Computed values

When Ti on Hf's site in a stack of monoclinic HfO2(010) between TiN(001) electrodes (interface 1, m-HfO2 side, 3.3 Å from the electrode's surface plane, site bonded to 7 O, 9.4×10¹³ /cm²) is calculated with DFT (PBEsol) (remark: one site in one model; includes another atom's leaving its site), the electrons donated by the defect to the electrode (Bader) is -0.11 and the atoms-in-molecules (AIM) net charge on the titanium atom is 2.17 e.